Computed values

When randomly placed interstitial O atoms in IrAl (Pm-3m) (11.8 per 100 lattice sites) is calculated with PBEsol (remark: a cell changed shape, which a film might not allow; not fully relaxed), the minimum interatomic distance r_min for O-O pairs is 2.33 angstrom, the smallest separation between any oxygen atom and its nearest aluminum neighbour is 1.77 angstrom, the smallest separation between any oxygen atom and its nearest iridium neighbour is 1.96 angstrom, the minimum interatomic distance r_min for Al-Al pairs is 2.67 angstrom, the smallest separation between any aluminum atom and its nearest iridium neighbour is 2.30 angstrom and the minimum interatomic distance r_min for Ir-Ir pairs is 2.67 angstrom.